Computed values

| Formula | Space group | Case | Functional | Result |
|---|---|---|---|---|
| Ba2Nb5O9 | P4/mmm | +0.75% biaxial strain in the (100) plane | r2SCAN | density of electronic states g(E) within roughly 0.4 eV on either side of the Fermi level 0.178 states/eV per atom; strain energy 1.911 meV atom⁻¹; ⟨σ_∥⟩ (tension positive) 2.998 GPa |
| PdPt4FeSb | P4/mmm | - | PBEsol | density of electronic states g(E) within roughly 0.4 eV on either side of the Fermi level 0.602 states/eV per atom; maximum spin magnetic moment on a single atom 3.294 μB; magnetocrystalline anisotropy constant K (K > 0 for an easy axis) -1.115 MJ/m³; m_L (most magnetic element) 0.063 μB |